Simulation summary

We ran r²SCAN on Si at infinite dilution in Co2Ta9S6 (P-62m, No. 189) (remark: it replaces Co; with a chemical potential of -0.43 eV for the replaced atom) and found that its heat of solution from its element is -1.27 eV.
We ran r²SCAN on Si at infinite dilution in hafnium indium carbide MAX phase (P6_3/mmc, No. 194) (remark: it replaces In; with a chemical potential of -0.94 eV for the replaced atom) and found that its heat of solution from its element is -0.55 eV.
We ran r²SCAN on Si at infinite dilution in Hf6CO (P-31c, No. 163) (remark: it replaces O; with a chemical potential of -5.67 eV for the replaced atom) and found that its heat of solution from its element is 0.76 eV.
We ran r²SCAN on Hf at infinite dilution in Pd7Se2 (P2_1/c, No. 14) (remark: it replaces Se; with a chemical potential of -0.8 eV for the replaced atom) and found that its heat of solution from its element is -2.55 eV.
When W at infinite dilution in 2H-niobium diselenide is calculated with r2SCAN+rVV10 (remark: it replaces Nb; with a chemical potential of -2.67 eV for the replaced atom), the heat of solution from its element is -1.27 eV.
When a dilute Al solute in CaNi4Sn2 (I4/mcm) is calculated with r²SCAN (remark: it replaces Sn; with a chemical potential of -0.72 eV for the replaced atom), the heat of solution from its element is -1.04 eV.
When a dilute Pt solute in B2 FeCo (Pm-3m) is calculated with r²SCAN (remark: it replaces Co; with a chemical potential of -0.33 eV for the replaced atom), the heat of solution from its element is -0.09 eV.
We ran r²SCAN on Ir at infinite dilution in NiPdGe (P4/nmm, No. 129) (remark: it replaces Pd; with a chemical potential of -0.78 eV for the replaced atom) and found that its heat of solution from its element is -0.38 eV.
When dilute O_N in Nb4Ni2N (Fd-3m, No. 227) is calculated with r²SCAN (remark: with a chemical potential of -3.5 eV for the replaced atom), the heat of solution from its element is -4.57 eV.
We ran r²SCAN on Sb at infinite dilution in face-centered cubic palladium (remark: it replaces Pd) and found that its heat of solution from its element is -1.83 eV, its heat of solution at saturation is 0.09 eV and its change of volume is 3.7 Å³ per solute atom.
We ran r²SCAN on Cu at infinite dilution in eta-AuSn4 (Ccce, No. 68) (remark: it replaces Au; with a chemical potential of -0.29 eV for the replaced atom) and found that its heat of solution from its element is 0.25 eV.
When a dilute Zn solute in orthorhombic TiNiSi (Pnma) is calculated with r²SCAN (remark: it replaces Si; with a chemical potential of -1.8 eV for the replaced atom), the heat of solution from its element is 0.39 eV.